Calculations on a neutral vacancy on the La sublattice in LaAlGeO₅ (space group C2/c) (supercell size: 32 atoms, reference: pure elements) with DFT-HSE06 yield a formation energy of 13.39 eV.

Calculations on neutral Au on the Zn site in Pd$_{2}$AuZn (space group P4/mmm, No. 123) (32-atom supercell, referenced to the pure elements) with DFT-HSE06 (remark: doubtful: it includes the strain energy of another functional's geometry) yield a formation energy of 1.49 eV.